isolated Ti atom on free-standing monolayer 1H-MoS2 stretched biaxially by 4%, with two closest-spaced S vacancies on opposite faces by HSE06+rVV10 on r2SCAN+rVV10 geometries (remark: not checked against measurements; leaving the opening costs more) => through-sheet diffusion barrier from where the atom lands 1.73 eV
amorphous InGaZnO4 generated with a cooling rate of 3 K/ps, O atom (bonded to 2 In and 1 Zn; to 2 In and 2 Zn without the defect; 2.47 Å from the defect) at an O vacancy (charge +2; the missing O was bonded to 3 In; nearest metals In at 1.9 Å, In at 2.3 Å, In at 2.3 Å, Ga at 3.0 Å and Ga at 3.5 Å) by HSE06 on r2SCAN geometries (remark: such values missed their lab check; a learned potential made the glass) => C_Q (e²qQ/h) of ¹⁷O 6.11 MHz
one Zr atom on free-standing monolayer 1T-HfS2 with two S vacancies, one in each face and as close as they can be, at the transition state for passing through by r2SCAN+rVV10 (remark: the spin state depends on the k-mesh) => Hirshfeld spin moment of Zr 0.46 Bohr magnetons, net spin moment 2 Bohr magnetons
bare Ir(111) surface, C atom (bonded to O and Mo; one of 3 alike) of intact adsorbed Mo(CO)6, coverage 0.98 per nm² by r2SCAN on r2SCAN+rVV10 geometries (remark: at best metastable, as a reacted form is lower) => ground-state Bader charge of C 0.92 e, final-state Bader charge of C, including the core-hole charge 0.28 e, gain in QTAIM electron population of the adsorbate due to the core hole (exaggerates the charge transfer) 0.87, range of initial-state C 1s core-level shifts among like atoms (max − min) 0.07 eV
single W adatom on W(110) with 25% of the surface-layer atoms replaced by Sb by r2SCAN+rVV10 (remark: this method missed its lab check on metal adatoms; the added element's arrangement is assumed; one such structure, met by chance) => E_ads (free-atom reference) after it has entered or rearranged the surface -9.979 eV
substitutional Ir at the Si site 2.5 Å below the Ni/Si-terminated NiSi(111) surface, axes b < a < c, Ir relaxes off the site by BEEF-vdW on rescaled rev-vdW-DF2 geometries (remark: the same calculation in rev-vdW-DF2 missed its lab check on pure metals; a whole plane shifted sideways, so it may depend on the slab's size) => substitutional energy of Ir at the Si site (μ_Ir and μ_Si from the pure solids) 1.07 eV, seg. energy (ref. like site at depth 4.9 Å, negative favors this site) -0.77 eV
gaseous PCl5⁻, doublet, anion of: phosphorus pentachloride by ωB97X-D3(BJ) => zero-point energy correction 0.192 eV, ω_min (harmonic) 82 cm⁻¹, highest harmonic vibrational frequency 519 cm⁻¹
Al_Zr + V_O complex at the (100)-plane 180° domain wall in Pca2₁ orthorhombic ZrO2, with the tetragonal pattern reversed and the polar layers in register, charge +1, defect at (0, 0, 0) and (-0.25, -0.25, 0.25) of the non-polar parent's cell, 3-fold O site, one defect per 51 Å² of wall by r2SCAN on r2SCAN+rVV10 geometries (remark: not checked against measurements; uncorrected for its images' field, which can attract the wall) => magnitude of the energy change of the defect from one domain to the other 0.011 eV
a shorted capacitor of polar (Pca21) ZrO2 (001) between B-ended ZrB2(0001) electrodes, 8 cation planes thick, AlB2-type ZrB2 strained to fit the film, abrupt single-domain model, polarization counted from cubic fluorite by TASK on r2SCAN+rVV10 geometries (remark: the same calculation in r2SCAN+rVV10 missed its lab check; includes any change in the interface's bonding) => change in electron barrier height on polarisation reversal (pointing away from the electrode minus towards it) -0.18 eV
NbH3Cp2 adsorbed on Si-terminated NbSi2(10-12) by detailed balance with unit sticking on r2SCAN+rVV10//rev-vdW-DF2 (remark: the same calculation in rev-vdW-DF2 missed its lab check on binding energies) => common logarithm of the desorption rate coefficient k_des in s⁻¹ at 200 °C 0.6, common logarithm of the desorption rate coefficient k_des in s⁻¹ at 300 °C 3.5, common logarithm of the desorption rate coefficient k_des in s⁻¹ at 400 °C 5.6
reactant complex of the gas-phase ligand exchange Al(CH3CH(CH3)O)(CH3)2 + SiH3N(CH3)2 → Al(CH3CH(CH3)O)(N(CH3)2)(CH3) + SiH3CH3, singlet by r2SCAN-D4//ωB97X-D3(BJ) (remark: not checked against measurements) => enthalpy change from the free reactants at 298 K -107.6 kJ mol⁻¹
pristine Ti(0001) surface, etch step CF4(g) → CF3 (on 3 Ti) + F (on 3 Ti) (CF4 breaking its C-F bond), 1.19 nm² cell by RPBE//r2SCAN+rVV10 (remark: not checked against measurements; its electronic state is in doubt; r2SCAN+rVV10's magnetism here may be an artefact) => E_a from the adsorbed state 0.94 eV, transition-state energy relative to the separated reactants 1.03 eV, transition-state energy relative to the final state, E_TS − E_FS 3.53 eV, overall barrier (largest rise from any state to a later one) 1.03 eV